Simulation summary

Q: What does HSE06 give for Ag on Sc's site in cubic Sc2O3 (Ia-3) (on the 8a site with 6 O neighbours at a mean 2.12 Å)?
A: The distance from the Ag atom to its nearest neighbour, O (charge -1) is 2.20 Å, the displacement of the Ag atom from the lattice site (charge -1) is 0.00 Å, the distance from the Ag atom to its nearest neighbour, O (charge -2) is 2.30 Å and the displacement of the Ag atom from the lattice site (charge -2) is 0.41 Å.

Q: What does r2SCAN give for interstitial Ag in alpha-TeO2 (P41212)?
A: The distance from the Ag atom to its nearest neighbour, O (charge +3) is 1.98 Å, the distance from the Ag atom to its nearest neighbour, O (charge +2) is 2.07 Å, the distance from the Ag atom to its nearest neighbour, O (charge +1) is 2.26 Å and the distance from the Ag atom to its nearest neighbour, O (charge -1) is 2.21 Å.